compound  symmetry  system  functional  remark  result  experiment
MnCu2Al Heusler alloy  Fm-3m  -  LDA  -  net magnetization 0.81 μB per atom  saturation moment per atom 1.03 μB (Heusler, 0 K)
orthorhombic InS  Pnnm  initially P21/c  PBEsol  -  Hill-averaged shear modulus GH 20.65 GPa; Hill-averaged Young's modulus 51.36 GPa; relative energy E_rel (reference: Pnnm structure) -0.04 meV/atom; Poisson's ratio (Hill) 0.244; longitudinal wave speed cL in a polycrystal 3.393 km/s  -
Mg2SiGeN4  Pc  (010) biaxial strain, ε = +0.75%  PBEsol  -  volume per atom 11.3 Å³ per atom  -
Ga2B2AsPSb2  Pm  -  LDA  doubtful: it includes the strain energy of another functional's geometry  formation energy from the elements 0.19 eV/atom  -
GeSi3  P3m1  -  GFN1-xTB (tight binding)  -  volume per atom 22.6 Å³ per atom  -
SnPdNiAu  P3m1  (11-20) biaxial strain, ε = -2%  PET-OMat-S (machine-learned potential)  -  strain energy 4.744 meV/atom; avg. in-plane stress (+ = tension) -2.181 GPa  -
NbTaLi2O6  R3  (0001) biaxial strain, ε = +3.6%  PBE  -  strain energy 16.31 meV/atom; avg. in-plane stress (+ = tension) 6.505 GPa  -
Rh2O3  R-3c  (0001) biaxial strain, ε = +1%  PBEsol  -  volume per atom 10.5 Å³ per atom  -